DFT results

- NbNiGa intermetallic (space group F$\bar{4}$3m): DFT-r2SCAN B/G 1.84, P-wave velocity V$_P$ 6.11 km/s, S-wave velocity V$_S$ 3.43 km/s, mean sound velocity v$_m$ 3.82 km/s, Debye temperature (Θ$_D$) 455 K, lower limit of lattice thermal conductivity 1.2 W/(m K)
- Sc3CSe2 (space group C2/m): DFT-r2SCAN (remark: metallic, and in good metals electrons carry most of the heat) B/G 1.42, P-wave velocity V$_P$ 6.58 km/s, S-wave velocity V$_S$ 3.97 km/s, mean sound velocity v$_m$ 4.38 km/s, Debye temperature (Θ$_D$) 501 K, lower limit of lattice thermal conductivity 1.2 W/(m K)